DFT results

## scheelite-type AsO₄Y(001) slab (space group I4₁/a, No. 88), 5.6 Å thick layer
vdW-DF results
conduction band minimum below the vacuum level: 3.34 eV